DFT results

Compound & Space group & Case & Functional & Remark & Work function [eV] \\
\hline
TiSc$_4$As$_5$ & - & (100) film, around 8 Å thick, {310} surface in the parent cubic setting, substitutional Mg on the outermost Sc sites & r²SCAN & - & 4.78 \\
tetragonal InZn$_2$La$_2$(100) & P4/mbm & 7.2 Å thin film & AM05 & - & 1.95 \\
Sc$_2$YTe$_4$ & - & (001) film, thickness: approx. 13 Å, indexing: ordered cell, substitution: Se for outermost Te & HSE12s & - & 4.54 \\
Pd8AuSn2 & C2/m & (100) surface, 13.3 Å film & PBEsol & - & 4.61 \\
Sb3Se4 & - & neutral Sb vacancy (site 1 of 2) in a sheet, 28-atom cell & r²SCAN & doubtful & 5.27 \\
orthorhombic ZrSb(010) & Cmcm & 5.2 Å thin film & HSE06 & - & 4.65 \\
tetragonal Al$_2$Cu$_2$Ag(100) & P4/mbm & 7.1 Å thin film & r²SCAN & - & 4.51 \\
Ta4VMo & - & (110) film, about 9 Å thick, with Nb for the outermost V & HSE06 & - & 4.92 \\
LaNbPO & P4/nmm & (100) surface, 8.0 Å film & HSE06 & - & 3.55 \\
hexagonal Au$_2$Sb(0001) & P6$_3$/mmc & 17.1 Å thin film & HSE06 & - & 4.51 \\
tetragonal Al$_2$SiTe(110) & I$\bar{4}$2d & 6.3 Å thin film & LDA & doubtful & 5.15 \\
AlRhFeHf & - & (110) film, ca. 9 Å thick & r²SCAN & doubtful & 4.33 \\
Mn3Ga2Al & Cmmm & (100) surface, 5.7 Å film & r²SCAN & - & 4.43 \\
orthorhombic MoSnIn$_2$O$_8$(100) & Cmmm & 10.0 Å thin film & LAK & - & 7.55 \\
TiPdZnAl & F-43m & (110) surface, 6.5 Å film & optB86b-vdW & - & 4.55 \\
orthorhombic Mo$_2$NbTa(010) & Cmm2 & 11.4 Å thin film & HSE06 & - & 4.69 \\
tetragonal Pd$_5$Rh(101) & P4/mmm & 8.0 Å thin film & MS-B86bl & - & 4.66 \\
orthorhombic Al$_2$MoTi(100) & Imm2 & 12.2 Å thin film & r²SCAN & - & 4.04 \\
tetragonal PdV$_2$(100) & P4/nmm & 4.4 Å thin film & HSE06 & - & 3.96 \\
tetragonal CuMo(110) & P4/mmm & 3.6 Å thin film & MS1 & - & 4.29 \\
tetragonal InIr$_8$(100) & I4/mmm & 8.2 Å thin film & PBEsol & - & 5.02 \\
monoclinic W$_3$HfC$_4$(010) & C2/m & 7.8 Å thin film & r²SCAN & - & 4.15 \\
monoclinic AgBrCl & Cm & sheet, 4-layer-thick film & rVV10 & doubtful & 6.49 \\
hexagonal BiInO$_2$(10$\bar{1}$0) & P6$_3$/mmc & 8.7 Å thin film & HISS & doubtful: the k-mesh, or the interpolation on it, may be too coarse & 4.31 \\